DFT results

PbF₃ (No. 31) by r²SCAN with spin-orbit coupling → VBM spin splitting (r2SCAN) 2 meV, CBM spin splitting (r2SCAN) 0.000 meV, r²SCAN linear spin-splitting constant α_CBM 0.14 eV Å, Rashba contribution to the spin texture at the conduction band edge (r2SCAN) 2 %, fraction of the CBM spin texture along a single axis (r2SCAN) 64 %
LuAcSe3 (Pnma) by r²SCAN with spin-orbit coupling → VBM spin splitting (r2SCAN) 0.000 meV, linear-in-k spin-splitting parameter of the valence band edge from r²SCAN 0.00 eV Å, Rashba character of the spin texture around the valence band maximum in r²SCAN 0.00 %, CBM spin splitting (r2SCAN) 0.000 meV, r²SCAN linear spin-splitting constant α_CBM 0.00 eV Å
W₈Sb₁₆O₄₇S (No. 1) by r²SCAN with spin-orbit coupling → VBM spin splitting (r2SCAN) 0.000 meV, linear-in-k spin-splitting parameter of the valence band edge from r²SCAN 0.03 eV Å, Rashba character of the spin texture around the valence band maximum in r²SCAN 0.00 %, CBM spin splitting (r2SCAN) 0.000 meV, r²SCAN linear spin-splitting constant α_CBM 0.03 eV Å
ZnBeS₂ (No. 31) by r²SCAN with spin-orbit coupling → VBM spin splitting (r2SCAN) 0.000 meV, linear-in-k spin-splitting parameter of the valence band edge from r²SCAN 0.02 eV Å, Rashba character of the spin texture around the valence band maximum in r²SCAN 0.00 %, CBM spin splitting (r2SCAN) 0.000 meV, r²SCAN linear spin-splitting constant α_CBM 0.03 eV Å